Computed values

Calculations on TcVSr<sub>2</sub>O<sub>6</sub> (Cmmm) (transition: Curie) with r2SCAN linear response yield a Curie-Weiss temperature by linear response of -810 K.

When LuCsO2 (phase not stated) is measured, the density is 7.8 g/cm³. Calculations on LuCsO<sub>2</sub> (P-3m1) with r2SCAN+rVV10 yield a density of 8.04 g/cm³, an energy above competing phases of 62 meV/atom and a cohesive energy of 5.65 eV/atom.